{"formula": "gaseous Rh4F20 in the saturated vapor over solid Rh4F20", "case": "molecular solid, P21/c, 2 f.u. per primitive cell", "xc": "r2SCAN-D4//rev-vdW-DF2", "remark": "the same calculation in rev-vdW-DF2 missed its lab check on differences between like compounds; melting and decomposition are ignored; the crystal's vibrations may need more k-points; a free molecule has an imaginary mode; a free molecule's electronic state is unsure", "mole fraction at T(P_vap = 1 Torr)": 1}
{"formula": "gaseous BeCl2 in the saturated vapor over solid BeCl2", "case": "chain structure, space group Ibam, 2 formula units per primitive cell", "xc": "rev-vdW-DF2", "remark": "this method missed its lab check on differences between like compounds; melting and decomposition are ignored; this functional's sublimation energies depend on the pseudopotentials", "mole fraction at T(P_vap = 1 Torr)": 0.85}
{"formula": "gaseous GaC3Cl2H9OSi in the saturated vapor over solid Ga2(OSiMe3)2Cl4", "case": "molecular solid, space group: P21/c, formula units per primitive cell: 2, packing: hypothetical, from the Al analog", "xc": "rev-vdW-DF2", "remark": "this method missed its lab check on differences between like compounds; melting and decomposition are ignored; this method overstates metal-organics' vapor pressures, on average over tenfold; this functional's sublimation energies depend on the pseudopotentials", "mole fraction at T(P_vap = 1 Torr)": 2.1e-09}
{"formula": "gaseous In2Br6 in the saturated vapor over solid InBr3", "case": "layer structure, SG C2/m, 2 f.u./primitive cell", "xc": "r2SCAN+rVV10//rev-vdW-DF2", "remark": "the same calculation in rev-vdW-DF2 missed its lab check on differences between like compounds; melting and decomposition are ignored; the volume may be wrong, to judge by measurements", "mole fraction at T(P_vap = 1 Torr)": 0.49}
{"formula": "gaseous Cl5Sb in the saturated vapor over solid Sb2Cl10 (SMILES [Cl][Sb-]1([Cl])([Cl])([Cl])[Cl+][Sb-]([Cl])([Cl])([Cl])([Cl])[Cl+]1)", "case": "molecular crystal, space group P21/c, 4 formula units per primitive cell", "xc": "r2SCAN+rVV10//rev-vdW-DF2", "remark": "the same calculation in rev-vdW-DF2 missed its lab check on differences between like compounds; melting and decomposition are ignored", "mole fraction at T(P_vap = 1 Torr)": 1}
{"formula": "gaseous ZrF4 in the saturated vapor over solid ZrF4", "case": "framework structure, space group P42/m, 8 formula units per primitive cell", "xc": "rev-vdW-DF2", "remark": "this method missed its lab check on differences between like compounds; melting and decomposition are ignored; this functional's sublimation energies depend on the pseudopotentials", "mole fraction at T(P_vap = 1 Torr)": 1}
{"formula": "gaseous Al2I6 in the saturated vapor over solid Al2I6", "case": "molecular crystal, space group P21/c, 2 formula units per primitive cell", "xc": "r2SCAN+rVV10//rev-vdW-DF2", "remark": "the same calculation in rev-vdW-DF2 missed its lab check on differences between like compounds; melting and decomposition are ignored; a very soft mode may overstate the entropy and pressure", "mole fraction at T(P_vap = 1 Torr)": 0.98}
{"formula": "gaseous ZrC10H30N6Si in the saturated vapor over solid Zr2(C6H18N4Si)2(NMe2)4 (C6H18N4Si has SMILES CN(C)[Si]([N-2])(N(C)C)N(C)C)", "case": "molecular solid, C2/c, 2 f.u. per primitive cell", "xc": "rev-vdW-DF2", "remark": "this method missed its lab check on differences between like compounds; melting and decomposition are ignored; this method overstates metal-organics' vapor pressures, on average over tenfold; this functional's sublimation energies depend on the pseudopotentials", "mole fraction at T(P_vap = 1 Torr)": 1.5e-12}
{"formula": "gaseous VOF3 in the saturated vapor over solid VOF3", "case": "layered structure, space group P21/c, 4 formula units per primitive cell", "xc": "r2SCAN+rVV10//rev-vdW-DF2", "remark": "the same calculation in rev-vdW-DF2 missed its lab check on differences between like compounds; melting and decomposition are ignored; the volume may be wrong, to judge by measurements", "mole fraction at T(P_vap = 1 Torr)": 1}
{"formula": "gaseous CuC10H17N2 in the saturated vapor over solid Cu2(C10H17N2)2 (C10H17N2 has SMILES CC1(C)CC2CC(C)(C)[N-]C2=N1)", "case": "molecular crystal, space group Pbca, 4 formula units per primitive cell", "xc": "rev-vdW-DF2", "remark": "this method missed its lab check on differences between like compounds; melting and decomposition are ignored; this method overstates metal-organics' vapor pressures, on average over tenfold; this functional's sublimation energies depend on the pseudopotentials", "mole fraction at T(P_vap = 1 Torr)": 1.2e-19}
{"formula": "gaseous Al2(dmae)2(Me)4 in the saturated vapor over solid Al2(dmae)2(Me)4", "case": "molecular crystal, space group Pccn, 4 formula units per primitive cell, hypothetical packing copied from the In analogue", "xc": "rev-vdW-DF2", "remark": "this method missed its lab check on differences between like compounds; melting and decomposition are ignored; this method overstates metal-organics' vapor pressures, on average over tenfold; this functional's sublimation energies depend on the pseudopotentials", "mole fraction at T(P_vap = 1 Torr)": 0.99}
{"formula": "gaseous Zr2(C6H15NSi)2(NMe2)4 in the saturated vapor over solid Zr2(C6H15NSi)2(NMe2)4 (C6H15NSi has SMILES CC(C)(C)[Si](C)(C)[N-2])", "case": "molecular solid, P21/c, 2 f.u. per primitive cell", "xc": "r2SCAN+rVV10//rev-vdW-DF2", "remark": "the same calculation in rev-vdW-DF2 missed its lab check on differences between like compounds; melting and decomposition are ignored; a very soft mode may overstate the entropy and pressure", "mole fraction at T(P_vap = 1 Torr)": 1}
{"formula": "gaseous Zn2(C6H12NS2)4 in the saturated vapor over solid Zn2(C6H12NS2)4 (C6H12NS2 has SMILES CCN(C(=S)[S-])C(C)C)", "case": "molecular crystal, space group P21/c, 2 formula units per primitive cell", "xc": "rev-vdW-DF2", "remark": "this method missed its lab check on differences between like compounds; melting and decomposition are ignored; this method overstates metal-organics' vapor pressures, on average over tenfold; this functional's sublimation energies depend on the pseudopotentials", "mole fraction at T(P_vap = 1 Torr)": 1.2e-07}
{"formula": "gaseous Zn2(C10H24N3O)2(Et)2 in the saturated vapor over solid Zn2(C10H24N3O)2(Et)2 (C10H24N3O has SMILES CN(C)CC([O-])(CN(C)C)CN(C)C)", "case": "molecular solid, P1̄, 1 f.u. per primitive cell", "xc": "r2SCAN+rVV10//rev-vdW-DF2", "remark": "the same calculation in rev-vdW-DF2 missed its lab check on differences between like compounds; melting and decomposition are ignored", "mole fraction at T(P_vap = 1 Torr)": 0.0087}
{"formula": "gaseous Nb2Cl10 in the saturated vapor over solid Nb2Cl10", "case": "molecular solid, P21/c, 2 f.u. per primitive cell", "xc": "r2SCAN-D4//rev-vdW-DF2", "remark": "the same calculation in rev-vdW-DF2 missed its lab check on differences between like compounds; melting and decomposition are ignored", "mole fraction at T(P_vap = 1 Torr)": 0.00013}
{"formula": "gaseous Al2C12H38N4 in the saturated vapor over solid Al(tmeda)H3", "case": "chain structure, space group P21/c, 4 formula units per primitive cell", "xc": "PBE0-D4//rev-vdW-DF2", "remark": "the same calculation in rev-vdW-DF2 missed its lab check on differences between like compounds; melting and decomposition are ignored; this method overstates metal-organics' vapor pressures, on average over tenfold", "mole fraction at T(P_vap = 1 Torr)": 4.8e-05}